First-principles data

## pristine Mo(110) against a methylated amorphous SiO<sub>2</sub> model of SiOCH bearing 2.8 Si-CH<sub>3</sub> and 1.4 OH groups per nm², initial uptake of MoOCl4 with no inhibitor, precursor at 10 Pa
transition-state theory on rev-vdW-DF2//r2SCAN+rVV10 (no better than guessing on published processes) results
remark: this method missed its lab check on sticking probabilities; first steps on ideal surfaces, not a film's selectivity; one patch of a glass that a learned potential made; the slab may have a lower form; this approach missed its lab check on selectivity; uptake on Mo(110) may be too high
lg of the substrate-to-substrate uptake rate ratio, Mo(110) divided by SiOCH, T = 250 °C: 4.6
lg of the substrate-to-substrate uptake rate ratio, Mo(110) divided by SiOCH, T = 400 °C: 4.6
lg of the substrate-to-substrate uptake rate ratio, Mo(110) divided by SiOCH, T = 550 °C: 4.6